First-principles data

| compound | symmetry | method | imaginary part of the interband dielectric function at 0.5 eV | imaginary part of the interband dielectric function at 0.75 eV | imaginary part of the interband dielectric function at 1 eV | imaginary part of the interband dielectric function at 1.25 eV | imaginary part of the interband dielectric function at 1.5 eV | imaginary part of the interband dielectric function at 2 eV |
|---|---|---|---|---|---|---|---|---|
| Ba2Pt5Au12 | R-3m | DFT (r2SCAN) | 54 | 32 | 24 | 23 | 26 | 18 |